First-principles data

We ran harmonic transition-state theory on optB88-vdW//rev-vdW-DF2 on the reaction Ru(CH2CHCHCH2)(PhEt)* + O* → Ru(CH2CHCHCH)(PhEt)* + OH* on Ru(10-15) (PhEt: ethylbenzene) (remark: the same calculation in rev-vdW-DF2 missed its lab check on barriers; a lower path, on which other bonds change too, may exist; a much lower path may exist; further bonds break past the saddle) and found that its log10 of the forward reaction rate per site in s⁻¹ at unit coverages and 200 °C is -9.9, its log10 of the forward reaction rate per site in s⁻¹ at unit coverages and 300 °C is -6.0, its log10 of the forward reaction rate per site in s⁻¹ at unit coverages and 400 °C is -3.3 and its log10 of the reverse reaction rate per site in s⁻¹ at unit coverages and 300 °C is -14.4.
When the surface reaction cyclo[C(CH2CH3)CH2CH2CH2CH2](ads) → cyclo[C(CH2CH3)CH2CH2CH2CH](ads) + H(ads) on Mo(110) is calculated with harmonic transition-state theory on RPBE//rev-vdW-DF2, the log10 of the forward rate coefficient in s⁻¹ at 200 °C is 11.3, the log10 of the forward rate coefficient in s⁻¹ at 300 °C is 11.6, the log10 of the forward rate coefficient in s⁻¹ at 400 °C is 11.8 and the log10 of the reverse reaction rate per site in s⁻¹ at unit coverages and 300 °C is 5.0.